First-principles data

Q: What does rev-vdW-DF2 give for TiSi₂ deposition via 10 TiF₄(g) + 12 SiHCl₃(g) → TiSi₂(s) + 9 TiCl₄(g) + 10 SiF₄(g) + 6 H₂(g) (remark: this method missed its lab check, putting depositions too far uphill)?
A: The ΔE_rxn (electronic) is -10.74 eV, the free energy change of the reaction at 200 °C, 1 bar of each gas is -11.00 eV, the free energy change of the reaction at 300 °C, 1 bar of each gas is -11.04 eV and the free energy change of the reaction at 400 °C, 1 bar of each gas is -11.11 eV.

Q: What does RPBE//rev-vdW-DF2 give for the reaction NiCl₂(g) + 1/2 N₂H₄(g) → Ni(s) + 1/2 N₂(g) + 2 HCl(g) (remark: this method missed its lab check, putting depositions too far uphill)?
A: The ΔE_rxn (electronic) is -1.16 eV, the free energy change of the reaction at 200 °C, 1 bar of each gas is -1.86 eV, the free energy change of the reaction at 300 °C, 1 bar of each gas is -1.96 eV and the free energy change of the reaction at 400 °C, 1 bar of each gas is -2.06 eV.

Task: estimate the optB88-vdW//rev-vdW-DF2 result for the reaction MoO2(acac)2(g) + 1/2 CH3OH(g) → Mo(s) + 13/2 CO(g) + 4 CH4(g) (acac: acetylacetonate) (remark: this method missed its lab check, putting depositions too far uphill).
Answer: ΔE_rxn (electronic) 6.90 eV, free energy change of the reaction at 200 °C, 1 bar of each gas -0.29 eV, free energy change of the reaction at 300 °C, 1 bar of each gas -1.63 eV and free energy change of the reaction at 400 °C, 1 bar of each gas -2.96 eV

Task: estimate the r2SCAN+rVV10//rev-vdW-DF2 result for the reaction Cu(hfac)(cod)(g) + 1/2 H2(g) → Cu(s) + Hhfac(g) + cod(g) (Hhfac: hexafluoroacetylacetone (enol), cod: 1,5-cyclooctadiene, hfac: hexafluoroacetylacetonate) (remark: this method missed its lab check, putting depositions too far uphill).
Answer: ΔE_rxn (electronic) 0.04 eV, free energy change of the reaction at 200 °C, 1 bar of each gas -0.43 eV, free energy change of the reaction at 300 °C, 1 bar of each gas -0.54 eV and free energy change of the reaction at 400 °C, 1 bar of each gas -0.64 eV